First-principles data

When the reaction O-H* + MoCl5 → O-MoCl4* + HCl at a full inhibitor layer of acetic acid (bound by AcOH + OH* → C2H3O2* + H2O; 3.4 per nm²), less one molecule per cell, on amorphous SiO2 with 4.1 OH per nm² (1.45 nm² cell, gas at 10 Pa) is calculated with transition-state theory on optB88-vdW//r2SCAN+rVV10 (remark: not checked against measurements; one patch of a glass that a learned potential made; the slab has a lower form; with estimated vibrations), the Arrhenius Ea of the reaction from the adsorbed state at 400 °C is 1.16 eV, the log k (base 10, k in s⁻¹) for the surface reaction from the adsorbed state at 400 °C is 4.5, the log10 of the reverse rate constant in s⁻¹ at 400 °C is 6.9, the base-10 logarithm of the product desorption rate constant in s⁻¹ at 400 °C is 13.1 and the log10 of the reactive sticking coefficient at 400 °C is -4.7.